Computed values

r2SCAN run on tetragonal Ti5Ru4Zn [P4/mmm], V_Ti[0] defect (site 1 of 3), supercell of 40 atoms finished: density of states within about 0.4 eV of the Fermi level = 0.417 states/eV per atom
PBEsol run on tetragonal Ti2WNi [P4/mmm], Ni_Ti[0] defect, supercell of 32 atoms finished: density of states within about 0.4 eV of the Fermi level = 0.981 states/eV per atom